DFT results

Calculations on Cr3 Ru1 in P4/mmm, no. 123 with DFT (r2SCAN) yield a permittivity at 633 nm (ε1) of 17 and a permittivity at 633 nm (ε2) of 35.
With DFT (r2SCAN), we obtain for MgPdCuAu in F-43m a permittivity at 633 nm (ε1) of -9.8 and a permittivity at 633 nm (ε2) of 8.2.
With DFT (r2SCAN), we obtain for Ca2Pd4SnGe3 in P-4m2 a permittivity at 633 nm (ε1) of -12 and a permittivity at 633 nm (ε2) of 11.
Calculations on Al1 Ta1 in P21/m, no. 11 with DFT (r2SCAN) yield a permittivity at 633 nm (ε1) of 4.0 and a permittivity at 633 nm (ε2) of 21.
With DFT (r2SCAN), we obtain for Ga2 Mg2 Pt3 in R-3m, no. 166 a permittivity at 633 nm (ε1) of -4.2 and a permittivity at 633 nm (ε2) of 22.
Calculations on Cr3 Mn1 in Immm, no. 71 with DFT (r2SCAN) yield a permittivity at 633 nm (ε1) of 7.1 and a permittivity at 633 nm (ε2) of 14.
Calculations on YScNi2Al in Imm2 with DFT (r2SCAN) yield a permittivity at 633 nm (ε1) of -2.6 and a permittivity at 633 nm (ε2) of 17.
With r2SCAN+rVV10, we obtain for Ba3 Bi4 in Cmcm, no. 63 a permittivity at 633 nm (ε1) of 2.6 and a permittivity at 633 nm (ε2) of 17.
Calculations on Ge1 In1 Rh2 in Pmmn, no. 59 with DFT (r2SCAN) yield a permittivity at 633 nm (ε1) of -1.5 and a permittivity at 633 nm (ε2) of 17.
Calculations on Ba2 Cu2 Pd1 in C2/m, no. 12 with DFT (r2SCAN) yield a permittivity at 633 nm (ε1) of -1.2 and a permittivity at 633 nm (ε2) of 12.
With DFT (r2SCAN), we obtain for Cd2 Mg1 Yb1 in Fm-3m, no. 225 a permittivity at 633 nm (ε1) of -4.2 and a permittivity at 633 nm (ε2) of 16.
Calculations on Ag3 Se4 Te2 in C2/m, no. 12 with r2SCAN+rVV10 yield a permittivity at 633 nm (ε1) of 3.7 and a permittivity at 633 nm (ε2) of 12.
Calculations on Co2 Ir1 Ni1 Sc4 in R-3m, no. 166 with DFT (r2SCAN) yield a permittivity at 633 nm (ε1) of 1.5 and a permittivity at 633 nm (ε2) of 15.
Calculations on Ag3 F6 S1 in Cmc21, no. 36 with r2SCAN+rVV10 yield a permittivity at 633 nm (ε1) of 5.4 and a permittivity at 633 nm (ε2) of 0.17.
Calculations on Hf1 In1 Mg1 Zn1 in Pmmm, no. 47 with DFT (r2SCAN) yield a permittivity at 633 nm (ε1) of 3.7 and a permittivity at 633 nm (ε2) of 20.
Calculations on As1 Pt6 Si1 Sr2 in R-3m, no. 166 with DFT (r2SCAN) yield a permittivity at 633 nm (ε1) of 2.1 and a permittivity at 633 nm (ε2) of 17.